Calculated properties

Crystal, Symmetry, Case, Functional, Remark, Formation enthalpy [eV]
MgSc4In3, "Pmma, No. 51", "neutral indium vacancy (V_In) (site 3 of 3), 32-atom host supercell, chemical potentials taken from the elemental phases", r²SCAN+D3(BJ)-ATM+SOC, doubtful: it includes the strain energy of another functional's geometry, 2.36